First-principles data

Hf2NbVN4 (space group Cm), neutral N vacancy (next to 4 Hf, 1 Nb and 1 V), 32-atom cell, from the pure elements / OFR2 (remark: doubtful: it includes the strain energy of another functional's geometry) / ΔE<sub>f</sub>: 3.58 eV